Calculated properties

Task: estimate the HSE06 result for a neutral interstitial hydrogen atom in cubic Na10SrSn12 in I-43m, No. 217 (46-atom cell, from the pure elements) (remark: doubtful: it includes the strain energy of another functional's geometry).
Answer: defect formation energy 1.0 eV

Q: What does HSE06 give for a thin (010)-oriented layer of MnIr5 (about 11 Å thick)?
A: The net moment is 0.4 μB per atom.

Q: What does HSE06+D3(BJ) give for a tellurium-on-selenium substitution (next to 3 Hf) in monoclinic Hf3ZrS4Se4 in P2/m, No. 10 (1 in 8)?
A: The computed widest gap near the Fermi level is 0.841 eV and the computed gap between filled and empty levels is 0.841 eV.

Q: What does PBEsol give for monoclinic Ti7Nb3 in C2/m, No. 12?
A: The lowest optical phonon at the zone centre (negative if imaginary) is 51.46 cm⁻¹.

Q: What does LDA (VWN) give for the (100) surface plane of tetragonal Ta4Mo in I4/m, No. 87 (18.2 Å film) (remark: doubtful: it includes the strain energy of another functional's geometry)?
A: The surface energy is 3.1 J/m².

Task: estimate the PBEsol result for orthorhombic TiW2NbO8 in Cmm2, No. 35.
Answer: density of states within about 0.4 eV of the Fermi level 0.379 states/eV per atom

Q: What does r2SCAN give for hexagonal Ti3Pd3SiGe2 in P-62m, No. 189?
A: The volume is 15 Å³ per atom.

Task: estimate the PBEsol result for cubic Nb4MnFe3 in Im-3m, No. 229.
Answer: net moment 0.4 μB per atom